compound; space group; case; measured; method; remark; result
monoclinic WAs2; C2/m, #12; -; -; AM05; -; density of states N(E) averaged over approximately EF ± 0.4 eV 0.409 states/eV per atom
alpha-cristobalite AlPO4(110) surface; -; 10.2 Å slab; -; r²SCAN; -; ionization energy 8.46 eV
monoclinic Ti8Co3Ni; C2/m, #12; -; -; MACE-MPA-0 (machine-learned potential); -; formation energy -0.29 eV per atom
N-phase NaNbO3; -; Pb dopant on a Na site, 1 of 8 replaced; -; GGA-PBEsol; doubtful; substitutional energy 2.16 eV
α-Al2O3; R-3c, #167; Fe dopant on an Al site, 1 of 16 replaced; undoped Al2O3 (α, R-3c): band gap = 8.7 eV (single crystal); M05-2X; -; "calculated largest energy gap near the Fermi level 8.636 eV; calculated E_LUMO − E_HOMO 8.636 eV; net spin magnetic moment per cell 5 Bohr magnetons; largest local magnetic moment (spin contribution) 4.349 Bohr magnetons"
trigonal TiMo3C2N2; P3m1, #156; neutral N monovacancy (next to 6 Mo), supercell of 32 atoms; -; PBEsol+DMFT; -; "largest long-lived d-shell local moment in the paramagnetic state 0.211 Bohr magnetons; max. instantaneous d moment 1.742 Bohr magnetons"
rhombohedral Bi2Se3(0001) surface; R-3c, #167; 9.7 Å slab; -; MS-PBEl; doubtful: it includes the strain energy of another functional's geometry; specific surface energy 0.23 J/m^2
LaAuGa2; R-3m; neutral La-on-Au antisite, 32-atom cell, from the pure elements; -; PET-MAD-S 1.6 (machine-learned potential); -; defect formation energy 2.02 eV
Sr4RhAg; C2/c; (010) surface, 14.4 Å film; -; r²SCAN; -; specific surface energy 0.40 J/m^2
tetragonal YNiAl5; P4/mmm, #123; Sc dopant on an Y site, 1 of 4 replaced; -; TM; doubtful: it includes the strain energy of another functional's geometry; substitutional energy -0.07 eV
orthorhombic Y2ScN3(010) surface; Immm, #71; 7.1 Å slab; -; HSE; -; specific surface energy 1.11 J/m^2
trigonal AgMnSe2(11-20) surface; P-3m1, #164; 7.5 Å slab; -; r2SCAN+rVV10; -; vacuum work function 5.36 eV
scheelite-type SrMoO4; I41/a; Mg substituting for Sr, 1 in 4; -; GGA-PBEsol; -; substitutional energy 2.42 eV
Sc3RhAl3Sn2; P-62m; -; -; GGA-PBEsol; -; calculated E_gap 0.00 eV
tetragonal IrPt8(110) surface; I4/mmm, #139; 17.6 Å slab; -; r2SCAN+SOC; -; density of states N(E) averaged over approximately EF ± 0.2 eV 1.521 states/eV per atom
Hf2TiTe6; -; neutral Ti-on-Te antisite (next to 3 Hf) in a sheet, supercell of 27 atoms; -; HSEsol; doubtful; vacuum work function 4.68 eV
monoclinic MnSn2O2Cl2; C2/m, #12; freestanding sheet, N = 2 layers; -; vdW-DF-cx; not the ground state; ionization energy 4.77 eV
orthorhombic InGa3PAs3; Pmm2, #25; Si dopant on a Ga site (next to 3 As and 1 P), 1 of 12 replaced; -; SevenNet-0 (machine-learned potential); -; substitutional energy 0.60 eV
rhombohedral BaAgZn2(11-20) surface; R-3m, #166; 4.5 Å slab; -; GGA-PBEsol; -; specific surface energy 0.75 J/m^2
perovskite KVF3; -; -; -; GGA-PBEsol; not the ground state; "calculated largest energy gap near the Fermi level 0.507 eV; calculated E_LUMO − E_HOMO 0.507 eV"
Nb6Mn5Ru; Immm; (001) surface, 19.4 Å film; -; HISS; -; calculated E_gap 0.00 eV
monoclinic Y4SiSeS2; P2/m, #10; Lu dopant on an Y site (next to 3 S, 1 Se and 2 Si), 1 of 16 replaced; -; r2SCAN+SOC; doubtful: it includes the strain energy of another functional's geometry; substitutional energy 0.33 eV
tetragonal SrB2C2; I4/mcm, #140; -; -; AM05; doubtful: the gap is so narrow that the bands may be inverted; directionally averaged hole effective mass (harmonic mean) 0.497 mₑ
cubic LaAgZn2; Fm-3m, #225; -; -; r²SCAN; -; "density of states N(E) averaged over approximately EF ± 0.2 eV 0.402 states/eV per atom; mean Fermi velocity ⟨vF⟩ 4.902 10⁵ m/s"